Simulation summary

With r²SCAN+rVV10, we obtain for w-AlN with mutually compensating cation and nitrogen vacancies (4.17% and 4.17% of the respective sublattices) (fully relaxed Al$_{46}$N$_{46}$ supercell, single-domain) a piezoelectric constant e33 of 1.52 C/m², a piezoelectric constant e31 of -0.56 C/m², a piezoelectric constant e15 of -0.25 C/m² and a piezoelectric constant e31,f of a clamped film of -1.05 C/m².
Calculations on AlN (wurtzite), Lu content 16.7% of cation sites (film orientation (0001), -3% biaxial strain, single quasi-random Al$_{40}$Lu$_{8}$N$_{48}$ supercell, mono-domain) with r²SCAN+rVV10 (remark: not checked against measurements) yield a piezoelectric constant e33 of 1.13 C/m², a piezoelectric constant e31 of -0.77 C/m², a piezoelectric constant e15 of -0.56 C/m² and a piezoelectric constant e31,f of a clamped film of -1.17 C/m².
Calculations on wurtzite GaN with La on 25% of the cation sites (stress-free, one quasi-random Ga36La12N48 cell, single domain) with GGA-PBEsol (remark: not checked against measurements) yield a piezoelectric constant e33 of 1.10 C/m², a piezoelectric constant e31 of -0.77 C/m², a piezoelectric constant e15 of -0.54 C/m² and a piezoelectric constant e31,f of a clamped film of -1.24 C/m².
Calculations on Al$_{0.83}$Sc$_{0.17}$N (wurtzite), In content 16.7% of cation sites (zero stress, one Al$_{32}$Sc$_{8}$In$_{8}$N$_{48}$ special quasirandom structure (SQS), single-domain) with GGA-PBEsol (remark: not checked against measurements) yield a piezoelectric constant e33 of 1.74 C/m², a piezoelectric constant e31 of -0.66 C/m², a piezoelectric constant e15 of -0.35 C/m² and a piezoelectric constant e31,f of a clamped film of -1.43 C/m².
Calculations on Pca2₁ Hf$_{0.5}$Zr$_{0.5}$O$_{2}$ with 3.12% Al on cation sites and 1.56% F on anion sites (stress-free, one Zr$_{16}$Hf$_{15}$AlO$_{63}$F SQS, monodomain, 1 = long axis, 3 = polarization direction with fluorite as the nonpolar reference) with HSE (remark: not checked against measurements) yield a piezoelectric constant e33 of -1.37 C/m², a piezoelectric constant e31 of -2.18 C/m², a piezoelectric constant e32 of -1.64 C/m², a piezoelectric constant e15 of -0.41 C/m² and a piezoelectric constant e24 of 0.55 C/m².
With DFT-LDA, we obtain for wurtzite AlN with Hf on 6.25% of the cation sites and compensating vacancies on 2.08% of the cation sites ((0001) film at +2% biaxial strain, one quasi-random Al44Hf3N48 cell, single domain) (remark: not checked against measurements) a piezoelectric constant e33 of 2.47 C/m², a piezoelectric constant e31 of -0.54 C/m², a piezoelectric constant e15 of -0.23 C/m² and a piezoelectric constant e31,f of a clamped film of -1.68 C/m².
Calculations on Y,Ge-codoped polar orthorhombic (Pca2_1) Hf$_{0.5}$Zr$_{0.5}$O$_{2}$ with Y on 12.5% and Ge on 6.25% of the cation sites and compensating vacancies on 3.12% of the O sites (stress-free, one Hf$_{13}$Zr$_{13}$Y$_{4}$Ge$_{2}$O$_{62}$ SQS, monodomain, 1 = long axis, 3 = polarization direction with fluorite as the nonpolar reference) with DFT-LDA (remark: not checked against measurements; functionals disagree widely) yield a piezoelectric constant e33 of -1.91 C/m².
With GGA-PBEsol, we obtain for polar orthorhombic (Pca21) ZrO2 with Mg on 3.12% of the cation sites and compensating vacancies on 1.56% of the O sites (stress-free, one quasi-random Zr31MgO63 cell, single domain, axis 1 the long one and 3 along the polarization as counted from fluorite) (remark: not checked against measurements) a piezoelectric constant e33 of -1.38 C/m², a piezoelectric constant e31 of -1.38 C/m², a piezoelectric constant e32 of -1.73 C/m², a piezoelectric constant e15 of -0.24 C/m² and a piezoelectric constant e24 of 0.75 C/m².
Calculations on polar orthorhombic (Pca21) Hf0.5Zr0.5O2 with Ca on 3.12% of the cation sites and compensating vacancies on 1.56% of the O sites ((001) film at -2% biaxial strain, one quasi-random Zr16Hf15CaO63 cell, single domain, axis 1 the long one and 3 along the polarization as counted from fluorite) with DFT-LDA (remark: not checked against measurements; functionals disagree widely) yield a piezoelectric constant e33 of -0.96 C/m².
Calculations on wurtzite ZnO co-doped with Na (8.33% of cation sites) and Ga (8.33% of cation sites) (zero stress, one Zn$_{40}$Na$_{4}$Ga$_{4}$O$_{48}$ special quasirandom structure (SQS), single-domain) with GGA-PBEsol (remark: not checked against measurements; the gap is narrow, which makes responses unsure) yield a piezoelectric constant e33 of 1.26 C/m², a piezoelectric constant e31 of -0.56 C/m², a piezoelectric constant e15 of -0.46 C/m² and a piezoelectric constant e31,f of a clamped film of -1.24 C/m².
Calculations on Al$_{0.67}$Sc$_{0.33}$N (wurtzite), Y content 2.08% of cation sites (zero stress, one Al$_{31}$Sc$_{16}$YN$_{48}$ special quasirandom structure (SQS), single-domain) with DFT-LDA (remark: not checked against measurements) yield a piezoelectric constant e33 of 2.89 C/m², a piezoelectric constant e31 of -0.81 C/m², a piezoelectric constant e15 of -0.27 C/m² and a piezoelectric constant e31,f of a clamped film of -3.05 C/m².
With HSE, we obtain for polar orthorhombic (Pca2_1) Hf$_{0.5}$Zr$_{0.5}$O$_{2}$, Mg on 3.12% of cation sites, compensating O vacancies on 1.56% of O sites, uncompensated O vacancies on 3.12% of O sites (stress-free, one Zr$_{16}$Hf$_{15}$MgO$_{61}$ SQS, monodomain, 1 = long axis, 3 = polarization direction with fluorite as the nonpolar reference) (remark: not checked against measurements) a piezoelectric constant e33 of -1.02 C/m², a piezoelectric constant e31 of -0.93 C/m², a piezoelectric constant e32 of -1.05 C/m², a piezoelectric constant e15 of -0.02 C/m² and a piezoelectric constant e24 of 0.85 C/m².
With DFT-LDA, we obtain for vacancy-compensated In-doped Pca2₁ ZrO$_{2}$, In on 6.25% of cation sites and vacancies on 1.56% of O sites (single-domain (111) epitaxial film at -2% in-plane biaxial strain, single Zr$_{30}$In$_{2}$O$_{63}$ SQS, 1 ∥ long axis, 3 ∥ polarization defined relative to the fluorite phase) (remark: not checked against measurements) a piezoelectric constant e33 of -2.12 C/m², a piezoelectric constant e31 of -0.73 C/m², a piezoelectric constant e32 of -1.71 C/m², a piezoelectric constant e15 of 0.01 C/m² and a piezoelectric constant e24 of 0.82 C/m².
Calculations on wurtzite AlN with Ca on 8.33% of the cation sites and Ti on 8.33% of the cation sites ((0001) film at -2% biaxial strain, one quasi-random Al40Ca4Ti4N48 cell, single domain) with GGA-PBEsol (remark: not checked against measurements) yield a piezoelectric constant e33 of 1.33 C/m², a piezoelectric constant e31 of -0.66 C/m², a piezoelectric constant e15 of -0.49 C/m² and a piezoelectric constant e31,f of a clamped film of -1.16 C/m².
With DFT-LDA, we obtain for vacancy-compensated Nd-doped Pca2₁ HfO$_{2}$, Nd on 6.25% of cation sites and vacancies on 1.56% of O sites (single-domain (111) epitaxial film at +2% in-plane biaxial strain, single Hf$_{30}$Nd$_{2}$O$_{63}$ SQS, 1 ∥ long axis, 3 ∥ polarization defined relative to the fluorite phase) (remark: not checked against measurements) a piezoelectric constant e33 of -1.50 C/m², a piezoelectric constant e31 of -1.92 C/m², a piezoelectric constant e32 of -1.68 C/m², a piezoelectric constant e15 of -0.28 C/m² and a piezoelectric constant e24 of 0.72 C/m².
With r²SCAN, we obtain for vacancy-compensated Sc-doped Pca2₁ Hf$_{0.5}$Zr$_{0.5}$O$_{2}$, Sc on 6.25% of cation sites and vacancies on 1.56% of O sites (single-domain (001) epitaxial film at +1% in-plane biaxial strain, single Hf$_{15}$Zr$_{15}$Sc$_{2}$O$_{63}$ SQS, 1 ∥ long axis, 3 ∥ polarization defined relative to the fluorite phase) (remark: not checked against measurements) a piezoelectric constant e33 of -1.51 C/m², a piezoelectric constant e31 of -2.21 C/m², a piezoelectric constant e32 of -1.63 C/m², a piezoelectric constant e15 of -0.40 C/m² and a piezoelectric constant e24 of 0.57 C/m².
With r²SCAN, we obtain for HfO$_{2}$, polar orthorhombic phase (Pca21) ((101) layer strained biaxially by 0%, no domain walls, long axis as 1 and polarization direction as 3, fluorite taken as the nonpolar reference) (remark: not checked against measurements) a piezoelectric constant e33 of -1.27 C/m², a piezoelectric constant e31 of -1.81 C/m², a piezoelectric constant e32 of -1.45 C/m², a piezoelectric constant e15 of -0.29 C/m² and a piezoelectric constant e24 of 0.63 C/m².
With r²SCAN+rVV10, we obtain for vacancy-compensated B-doped Pca2₁ ZrO$_{2}$, B on 12.5% of cation sites and vacancies on 3.12% of O sites (stress-free, one Zr$_{28}$B$_{4}$O$_{62}$ SQS, monodomain, 1 = long axis, 3 = polarization direction with fluorite as the nonpolar reference) (remark: not checked against measurements; the polar phase is strongly distorted) a piezoelectric constant e33 of -0.78 C/m², a piezoelectric constant e31 of -0.89 C/m², a piezoelectric constant e32 of -0.63 C/m², a piezoelectric constant e15 of -0.17 C/m² and a piezoelectric constant e24 of 0.42 C/m².
Calculations on Pca2₁ Hf$_{0.5}$Zr$_{0.5}$O$_{2}$ with 6.25% Gd on cation sites and 3.12% F on anion sites (stress-free, one Hf$_{15}$Zr$_{15}$Gd$_{2}$O$_{62}$F$_{2}$ SQS, monodomain, 1 = long axis, 3 = polarization direction with fluorite as the nonpolar reference) with GGA-PBEsol (remark: not checked against measurements) yield a piezoelectric constant e33 of -1.41 C/m², a piezoelectric constant e31 of -1.48 C/m², a piezoelectric constant e32 of -1.54 C/m², a piezoelectric constant e15 of -0.24 C/m² and a piezoelectric constant e24 of 0.72 C/m².
With r²SCAN+rVV10, we obtain for vacancy-compensated La-doped Pca2₁ ZrO$_{2}$, La on 6.25% of cation sites and vacancies on 1.56% of O sites (single-domain (001) epitaxial film at +3% in-plane biaxial strain, single Zr$_{30}$La$_{2}$O$_{63}$ SQS, 1 ∥ long axis, 3 ∥ polarization defined relative to the fluorite phase) (remark: not checked against measurements) a piezoelectric constant e33 of -2.58 C/m², a piezoelectric constant e31 of -4.09 C/m², a piezoelectric constant e32 of -2.62 C/m², a piezoelectric constant e15 of -0.82 C/m² and a piezoelectric constant e24 of 0.28 C/m².
Calculations on polar orthorhombic (space group No. 29) Hf$_{0.5}$Zr$_{0.5}$O$_{2}$ with Ge on 3.12% of cation sites and uncompensated V_O on 1.56% of the O sublattice (stress-free, one Zr$_{16}$Hf$_{15}$GeO$_{63}$ SQS, monodomain, 1 = long axis, 3 = polarization direction with fluorite as the nonpolar reference) with HSE (remark: not checked against measurements) yield a piezoelectric constant e33 of -1.36 C/m², a piezoelectric constant e31 of -1.86 C/m², a piezoelectric constant e32 of -1.59 C/m², a piezoelectric constant e15 of -0.39 C/m² and a piezoelectric constant e24 of 0.58 C/m².
Calculations on wurtzite GaN with Sc on 16.7% of the cation sites, with the dopants filling adjacent basal planes in turn (stress-free, Ga40Sc8N48 cell, single domain) with r²SCAN (remark: not checked against measurements) yield a piezoelectric constant e33 of 0.79 C/m², a piezoelectric constant e31 of -0.36 C/m², a piezoelectric constant e15 of -0.32 C/m² and a piezoelectric constant e31,f of a clamped film of -0.61 C/m².
Calculations on wurtzite GaN with Si on 6.25% of the cation sites and compensating vacancies on 2.08% of the cation sites (stress-free, one quasi-random Ga44Si3N48 cell, single domain) with GGA-PBEsol (remark: not checked against measurements) yield a piezoelectric constant e33 of 0.78 C/m², a piezoelectric constant e31 of -0.41 C/m², a piezoelectric constant e15 of -0.30 C/m² and a piezoelectric constant e31,f of a clamped film of -0.60 C/m².
Calculations on wurtzite AlN co-doped with Mg (16.7% of cation sites) and Hf (16.7% of cation sites) (film orientation (0001), -1% biaxial strain, single quasi-random Al$_{32}$Mg$_{8}$Hf$_{8}$N$_{48}$ supercell, mono-domain) with r²SCAN+rVV10 (remark: not checked against measurements) yield a piezoelectric constant e33 of 2.06 C/m², a piezoelectric constant e31 of -0.71 C/m², a piezoelectric constant e15 of -0.36 C/m² and a piezoelectric constant e31,f of a clamped film of -1.69 C/m².